{"compound": "NiSi (nickel monosilicide)", "space_group": "Pnma", "system": "interstitial C, CH4/H2 atmosphere at 1 bar per gas, in the absence of compound formation", "method": "r²SCAN", "remark": "not checked against measurements", "log10 of the equilibrium concentration of dissolved C in atoms per host atom at 100 °C": -50.1, "log10 of the equilibrium concentration of dissolved C in atoms per host atom at 400 °C": -25.5, "log10 of the equilibrium concentration of dissolved C in atoms per host atom at 800 °C": -13.8}